Computed values

DFT-PBEsol predicts that the band of the antisymmetric C-H stretch of CH2 bonded to two C (mixed with the C-H stretch of CH bonded to two C and Ir; 3 modes per cell) at the reacting site after the step O-H* + Ir(EtCp)(cod) → O-Ir(cod)* + EtCpH (cod = 1,5-cyclooctadiene) on hydroxylated α-cristobalite SiO<sub>2</sub>(101) (single silanols, 4.9 OH/nm²) (1.6 nm² surface cell) (remark: not checked against measurements; another conformer than in r2SCAN+rVV10; the product may have lower forms; rough, from few k-points) has an I<sub>IR</sub> per cell (in-plane, x + y) of 76 km/mol.